r²SCAN gives an O atom (bonded to 2 In and 1 Ga at 1.84 to 2.26 Å) in InGaZnO4 (amorphous, quench rate = 270 K/ps) (pristine, quenched model 8) (remark: such values missed their lab check; a learned potential made the glass) a ¹⁷O quadrupolar coupling constant C_Q of 4.12 MHz and an electric field gradient asymmetry parameter of 0.69.
LAK on r2SCAN geometries gives an O atom (bonded to 2 In, 1 Ga and 1 Zn at 1.93 to 2.25 Å) in amorphous In-Ga-Zn oxide (In:Ga:Zn = 2:1:2) (defect-free, quenched sample 1) (remark: such values missed their lab check; a learned potential made the glass) a ¹⁷O quadrupolar coupling constant C_Q of -1.33 MHz.
LAK on r2SCAN geometries predicts that an O atom (bonded to 1 In, 1 Ga and 2 Zn; 3.37 Å from the defect) at an O vacancy (charge 0; the missing O was bonded to 1 Ga and 3 Zn; nearest metals Zn at 1.5 Å, Ga at 1.5 Å, Zn at 2.0 Å, Zn at 2.3 Å and Zn at 3.4 Å) in amorphous mixed oxide of indium, gallium and zinc in the atomic proportions 1:3:6 (remark: such values missed their lab check; a learned potential made the glass) has a ¹⁷O quadrupolar coupling constant C_Q of -2.95 MHz.
HSE06 on r2SCAN geometries gives an O atom (bonded to 2 In and 1 Ga; 2.94 Å from the defect) at interstitial H (charge -1; as a hydroxyl; nearest metals Ga at 2.4 Å, In at 2.5 Å, In at 2.6 Å, Zn at 2.7 Å and In at 3.0 Å) in amorphous mixed oxide of indium, gallium and zinc in the atomic proportions 2:1:1 (remark: such values missed their lab check; a learned potential made the glass; it may ionize in a larger cell; metals trap two of the electrons, and in HSE06 such forms are almost never as stable as charge +1) a ¹⁷O quadrupolar coupling constant C_Q of 5.11 MHz.
HSE06 on r2SCAN geometries gives an O atom (bonded to 1 In, 2 Ga and 1 Zn; 2.94 Å from the defect) at interstitial H (charge -1; as H on metal; nearest metals In at 1.9 Å, In at 1.9 Å, Zn at 3.5 Å, Zn at 3.5 Å and In at 3.6 Å) in amorphous In-Ga-Zn oxide (In:Ga:Zn = 4:2:3) (remark: such values missed their lab check; a learned potential made the glass; usually not the lowest form at this charge; includes a lasting rearrangement of the glass) a ¹⁷O quadrupolar coupling constant C_Q of -1.72 MHz.
HSE06 on r2SCAN geometries predicts that an O atom (bonded to 2 In, 1 Ga and 1 Zn at 1.96 to 2.53 Å) in amorphous mixed oxide of indium, gallium and zinc in the atomic proportions 5:1:3 (pristine, quenched model 4) (remark: such values missed their lab check; a learned potential made the glass; the sign means little, as η is near 1) has a ¹⁷O quadrupolar coupling constant C_Q of -2.79 MHz.
HSE06 on r2SCAN geometries predicts that an O atom (bonded to 2 In and 2 Zn; 3.41 Å from the defect) at an O vacancy holding two H (charge +2; as one H on metal and a hydroxyl; the missing O was bonded to 2 In and 2 Zn; nearest metals Zn at 1.8 Å, Zn at 2.3 Å, In at 2.5 Å, In at 2.6 Å and Zn at 2.8 Å) in amorphous In-Zn oxide (In:Zn = 1:3) (remark: such values missed their lab check; a learned potential made the glass) has a ¹⁷O quadrupolar coupling constant C_Q of 2.17 MHz.
r²SCAN predicts that an O atom (bonded to 3 In and 1 Zn; 3.46 Å from the defect) at interstitial H (charge -1; as a hydroxyl; nearest metals Zn at 2.3 Å, Zn at 2.4 Å, Ga at 2.7 Å, Zn at 2.7 Å and Ga at 2.7 Å) in amorphous In-Ga-Zn oxide (In:Ga:Zn = 2:2:1) (remark: such values missed their lab check; a learned potential made the glass; the structure isn't a minimum in HSE06; metals trap two of the electrons, and in HSE06 such forms are almost never as stable as charge +1) has a ¹⁷O quadrupolar coupling constant C_Q of -3.33 MHz and an electric field gradient asymmetry parameter of 0.84.
r2SCAN with semicore states gives an O atom (bonded to 3 Ga at 1.86 to 1.95 Å) (the highest in coupling of 3 such) in amorphous Ga2O3 (defect-free, quenched sample 1) (remark: such values missed their lab check; a learned potential made the glass) a ¹⁷O quadrupolar coupling constant C_Q of 6.25 MHz.
r²SCAN predicts that an O atom (bonded to 3 In and 1 Zn at 2.05 to 2.16 Å) in amorphous mixed oxide of indium, gallium and zinc in the atomic proportions 3:1:2 (pristine, quenched model 3) (remark: such values missed their lab check; a learned potential made the glass) has a ¹⁷O quadrupolar coupling constant C_Q of 2.48 MHz and an electric field gradient asymmetry parameter of 0.68.
HSE06 on r2SCAN geometries gives an O atom (bonded to 2 In and 1 Zn; 3.33 Å from the defect) at an O vacancy holding two H (charge +2; as one H on metal and a hydroxyl; the missing O was bonded to 3 In; nearest metals In at 1.8 Å, In at 2.5 Å, In at 2.7 Å, Zn at 3.3 Å and In at 3.5 Å) in amorphous mixed oxide of indium, gallium and zinc in the atomic proportions 3:1:1 (remark: such values missed their lab check; a learned potential made the glass) a ¹⁷O quadrupolar coupling constant C_Q of -4.90 MHz.
HSE06 on r2SCAN geometries predicts that an O atom (bonded to 2 In, 1 Ga and 1 Zn; 3.39 Å from the defect) at an O vacancy holding one H (charge -1; as H on metal; the missing O was bonded to 2 In and 2 Zn; nearest metals Zn at 1.6 Å, In at 1.9 Å, Zn at 2.3 Å, In at 2.8 Å and Zn at 3.5 Å) in amorphous mixed oxide of indium, gallium and zinc in the atomic proportions 1:1:2 (remark: such values missed their lab check; a learned potential made the glass; metals trap two of the electrons, and in HSE06 such forms are almost never as stable as charge +1) has a ¹⁷O quadrupolar coupling constant C_Q of 4.66 MHz.
LAK on r2SCAN geometries predicts that an O atom (bonded to 3 Ga; 3.99 Å from the defect) at an O vacancy holding one H (charge -1; as H on metal; the missing O was bonded to 3 Ga; nearest metals Ga at 1.8 Å, Ga at 1.9 Å, Ga at 2.2 Å, Ga at 3.3 Å and Ga at 3.9 Å) in amorphous In-Ga oxide (In:Ga = 1:5) (remark: such values missed their lab check; a learned potential made the glass; metals trap two of the electrons, and in HSE06 such forms are almost never as stable as charge +1) has a ¹⁷O quadrupolar coupling constant C_Q of 4.71 MHz.
HSE06 on r2SCAN geometries predicts that an O atom (bonded to 4 In at 2.11 to 2.27 Å) in amorphous ternary oxide containing indium and zinc in a mole ratio of 1 to 2 (pristine, quenched model 2) (remark: such values missed their lab check; a learned potential made the glass) has a ¹⁷O quadrupolar coupling constant C_Q of 2.56 MHz.